alpha-aluminium oxide, Ga–F defect pair (GaAl–FO), charge state +1 by r2SCAN -> Bader effective charge of an individual O atom at a distance of 2.0 Å from the defect center -1.56 e, mean QTAIM charge q(O) of 3 atoms 2.1 Å from the centre of the defect -1.59 e, Bader effective charge of an individual Al atom at a distance of 2.2 Å from the defect center 2.53 e, Bader effective charge of an individual Al atom at a distance of 2.3 Å from the defect center 2.52 e, Bader effective charge of an individual O atom at a distance of 2.8 Å from the defect center -1.68 e, Bader effective charge of an individual Al atom at a distance of 2.8 Å from the defect center 2.53 e
a shorted capacitor of wurtzite AlN (0001) between O-ended IrO2(101) electrodes, 8 cation planes thick, rutile IrO2 strained to fit the film, single domain, polarized from bottom to top, with one N moved from the film's outermost layer into the electrode at the bottom interface, one per 50 Å², neutral cell, planes counted from the interface that the polarization points away from by r2SCAN+rVV10 (remark: not checked against measurements; an electrode reconstructed; the vacancy moved or changed its form; the defect is spread over several sites) -> average Bader charge of the cations in cation plane 1 2.42 e, average Bader charge of the cations in cation plane 2 2.40 e, average Bader charge of the cations in cation plane 3 2.40 e, average Bader charge of the cations in cation plane 4 2.40 e, average Bader charge of the cations in cation plane 5 2.40 e, average Bader charge of the cations in cation plane 6 2.40 e
tetragonal HfO2:Si (P42/nmc, Si at 6.25% of cations), cell and ions relaxed to zero stress, single Hf30Si2O64 SQS cell by LDA (remark: not checked against measurements; the tetragonal cell is distorted, and is tetragonal only on average) -> pseudocubic lattice parameter, shortest axis 4.985 Å, b_pc (a_pc ≤ b_pc ≤ c_pc) 5.001 Å, max(a_pc, b_pc, c_pc) 5.120 Å
the reaction CF3C(O)2CC(CF3)O* → CF3C(O)CC(CF3)O* + O* on Rh(211) by r2SCAN+rVV10//rev-vdW-DF2 (remark: not checked against measurements; the slab's lower magnetic state isn't used) -> energy of reaction with all species adsorbed separately -0.63 eV
monoclinic zirconium oxide (P21/c, #14), Cu replacing Zr (CuZr), charge +2, spin 3/2, about C1 symmetry, nucleus: Zr with 7 O at 2.04 to 2.36 Å, 2.36 Å from the atom with the most spin by r2SCAN on HSE06 geometries (remark: a lower, rearranged state exists; the ground state is unsure) -> spin-up minus spin-down electron count in the atom's Voronoi cell -0.018 electrons
amorphous InGaZnO4 (cooled at 270 K/ps), 24 Ga atoms, defect-free, quenched sample 7 by r2SCAN (remark: such values missed their lab check; a learned potential made the glass) -> avg. ⁷¹Ga QCC magnitude (C_Q, all sites) 17.2 MHz, magnitude of the ⁷¹Ga quadrupole coupling constant C_Q averaged over the 18 atoms with 4 O nearest neighbors 18.1 MHz, magnitude of the ⁷¹Ga quadrupole coupling constant C_Q averaged over the 6 atoms with 5 O nearest neighbors 14.3 MHz
reaction Ni(dmap)* + H* → Ni* + Hdmap* on Ni(111), Hdmap: 1-dimethylamino-2-propanol, dmap: 1-dimethylamino-2-propoxide by r2SCAN+rVV10//rev-vdW-DF2 (remark: the same calculation in rev-vdW-DF2 missed its lab check) -> transition-state energy relative to the separately adsorbed reactants 1.83 eV
amorphous Ga2O3, O atom (bonded to 3 Ga; 3.85 Å from the defect) at an O vacancy (charge +2; the missing O was bonded to 4 Ga; nearest metals Ga at 1.9 Å, Ga at 2.1 Å, Ga at 2.4 Å, Ga at 2.6 Å and Ga at 3.1 Å) by LAK on r2SCAN geometries (remark: such values missed their lab check; a learned potential made the glass) -> ¹⁷O quadrupolar coupling constant C_Q 6.47 MHz
monoclinic HfO2 (P21/c) alloyed with Al and Ta at 6.25% and 6.25% of the metal sites, respectively, -2% biaxial strain relative to the polar phase's (001) plane, lowest-energy orientation for this phase, one Hf28Al2Ta2O64 SQS cell by r2SCAN+rVV10 -> density 10.150 g/cm^3, effective IR-active phonon frequency 357 1/cm
gaseous Ir(C2H4)2, name: bis(ethylene)iridium by binary-encounter-Bethe (BEB) theory on Hartree-Fock orbitals with an ωB97M-V threshold (remark: not checked against measurements; Hartree-Fock's electronic state may differ from DFT's) -> peak value of the total electron ionisation cross-section Q_ion 17.2 Å², position of the maximum in the electron ionisation cross-section 72 eV
gaseous IrO2H⁻, doublet, anion of: hydridodioxoiridium by ωB97X-D3(BJ) -> harmonic vibrational wavenumber (mode 1 of 6, in increasing order) 64 1/cm, harmonic vibrational wavenumber (mode 2 of 6, in increasing order) 239 1/cm, harmonic vibrational wavenumber (mode 3 of 6, in increasing order) 740 1/cm, harmonic vibrational wavenumber (mode 4 of 6, in increasing order) 907 1/cm, harmonic vibrational wavenumber (mode 5 of 6, in increasing order) 977 1/cm, harmonic vibrational wavenumber (mode 6 of 6, in increasing order) 2205 1/cm
gas-phase reaction Si(OMe)3(StBu) → Si(OMe)3(SH) + Me2C=CH2 by r2SCAN-D4//PBE0-D3(BJ) (remark: not checked against measurements) -> single-step enthalpy barrier at 298 K 178.0 kJ/mol
the aqueous cleavage of the Ta-N bond of TaO(OH)2-NHTaO(OH)2 (a cluster model of the oxidised surface of a nitride of Ta) by HF2⁻, 3 further explicit waters, etchant at 1 mol/L, a path on which the metal first binds the new group by ωB97M-V/C-PCM//B3LYP-D4 (remark: this method missed its lab check; includes the metal's uptake of water; the metal may hold too few waters; forms with a further bridge, which can be much lower, were left out) -> free energy of the pre-reaction complex with respect to the isolated reactants at 25 °C -128.9 kJ/mol, ΔG_TS1 referenced to the separate reactants (Ta–F bond making and H transfer, T = 25 °C) -82.2 kJ/mol, Gibbs energy with respect to the infinitely separated reactants of the intermediate with the bond intact and a new group other than water coordinated to the metal at 25 °C -194.0 kJ/mol, free-energy change from the separated reactants to the second transition state (Ta–N bond scission accompanied by hydrogen transfer) at 25 °C -136.3 kJ/mol, G_rel of the product complex (25 °C, reference: infinitely separated reactants) -237.6 kJ/mol
tungsten monocarbide (P-6m2, #187), isolated [2-1-10] wire in vacuum, 0.6 nm in diameter,, 8-atom W4C4 repeat unit, axial transport at 300 K by PBEsol + non-self-consistent spin-orbit coupling on rescaled r2SCAN geometries (remark: not checked against measurements) -> conductance in the ballistic limit 3.51 G₀, specific ballistic conductance G_b/A 0.957 ×10¹⁵ S/m², ratio of ballistic conductance per cross-sectional area to that of the bulk 3.21, conductivity ratio σ/σ_bulk assuming equal, constant relaxation times 3.66
AlN(0001) fully covered by NH2 and NH3 in a 3:1 ratio, one per top Al site, bis(cyclopentadienyl)ruthenium adsorbed, supercell area 1.00 nm², p_gas = 10 Pa by transition-state theory on ωB97M-V//r2SCAN+rVV10 (remark: not checked against measurements; the polar slab has an unscreened field) -> log10 of the equilibrium fractional coverage by the intact molecule at 250 °C, ignoring reactions -6.9
Al_S in free-standing monolayer 2H-MoS2 by r2SCAN+rVV10 with spin–orbit coupling (remark: such values missed their lab check) -> (2−/−) thermodynamic transition level above the valence band edge 2.30 eV, (2−/−) thermodynamic transition level below the conduction band edge -0.57 eV, (-1/-2) transition level referenced to vacuum -3.83 eV